monoclinic Ba2CN2Br2 [C2/m] by r2SCAN => average distance from Br to its 14 nearest neighbors 3.708 angstrom